{"formula": "Mn + Pb system (two neutral atoms in free space)", "case": "lowest-energy state found, separate α and β spatial orbitals", "xc": "scalar-relativistic r²SCAN", "remark": "spin-contaminated, so the true ground state's may differ", "net unpaired electron count at an internuclear distance of 1.2 Å": 1, "net unpaired electron count at an internuclear distance of 1.3 Å": 1, "net unpaired electron count at an internuclear distance of 1.4 Å": 1, "net unpaired electron count at an internuclear distance of 1.5 Å": 3, "net unpaired electron count at an internuclear distance of 1.6 Å": 3, "net unpaired electron count at an internuclear distance of 1.8 Å": 3}
{"formula": "dissociative electron attachment to gas-phase Si(SiH3)F yielding Si(SiH3)⁻ + F", "xc": "PBE0-D3(BJ)//ωB97X-D3(BJ)", "remark": "not checked against measurements", "0 K thermochemical limit for the reaction [eV]": 3.93}
{"formula": "gas-phase ion-pair formation e⁻ + RhCp(CO)(OH2) → RhCp(CO)⁻ + H2O⁺ + e⁻", "xc": "r²SCAN-D4//ωB97X-D3(BJ)", "remark": "not checked against measurements", "0 K thermochemical limit for the reaction [eV]": 11.54}
{"formula": "amorphous InGaZnO4", "case": "O atom (bonded to 3 In; 3.29 Å from the defect) at an O vacancy (charge 0; the missing O was bonded to 1 In and 3 Ga; nearest metals Ga at 1.8 Å, Ga at 2.3 Å, Ga at 2.3 Å, In at 2.4 Å and Ga at 3.6 Å)", "xc": "DFT-r2SCAN", "remark": "such values missed their lab check; a learned potential made the glass; it may ionize in a larger cell", "¹⁷O quadrupolar coupling constant C_Q [MHz]": 4.23, "EFG asymmetry parameter η": 0.50}
{"formula": "freestanding (001)-oriented Hf0.5Zr0.5O2 thin film 6 cation layers thick, cut from the ferroelectric orthorhombic Pca2_1 phase", "case": "polar axis c, Hf and Zr in alternate planes, with 2 × (OH⁻ added on the positive face and H⁺ added on the negative face) per 26 Å² cell, faces named by its polarization as cut", "xc": "r²SCAN+rVV10", "remark": "not checked against measurements; the film left that phase as it relaxed, and what it became depends on the search; sensitive to the arrangement of H", "vacuum level step across the film (positive-polarization side minus negative-polarization side) [eV]": 0.00}
{"formula": "V_O in amorphous In-Ga-O (In:Ga = 1:5 at. ratio)", "case": "180-atom cell, configuration 7", "xc": "HSE06 (relaxed in HSE06) + transition-state theory with r²SCAN prefactors", "remark": "a learned potential made the glass; not checked against measurements", "trap-limited defect diffusivity at 100 °C as log10(D in cm²/s), EF at the CBM, trapping in charge state 0": -20.0, "trap-limited defect diffusivity at 200 °C as log10(D in cm²/s), EF at the CBM, trapping in charge state 0": -16.2, "trap-limited defect diffusivity at 300 °C as log10(D in cm²/s), EF at the CBM, trapping in charge state 0": -13.8, "trap-limited defect diffusivity at 400 °C as log10(D in cm²/s), EF at the CBM, trapping in charge state 0": -12.2}
{"formula": "amorphous HfO2 with 6.7 OH per nm²", "case": "N atom (bonded to 2 H and C, and to Hf of the surface) of intact adsorbed BuNH2, coverage 0.84 per nm²", "xc": "HSE06 ΔSCF on r²SCAN+rVV10 geometries", "remark": "not checked against measurements; one small patch, and a learned potential made the glass", "core-level N 1s binding-energy shift (relative to N bonded to 2 H and C in gaseous BuNH2) [eV]": -0.22}
{"formula": "polar Pca2₁ orthorhombic ZrO2", "case": "(001) film with εxx = εyy = 0% in the film plane, monodomain, index 1 for the long axis, index 3 for the polarization direction relative to fluorite", "xc": "DFT (LDA)", "remark": "not checked against measurements", "stiffness coefficient C44 [GPa]": 87, "stiffness coefficient C55 [GPa]": 94, "stiffness coefficient C66 [GPa]": 131}